V12GaSn3 (Pmmm) was studied in DFT (r2SCAN), where its g(EF) equals 0.65 per eV per atom.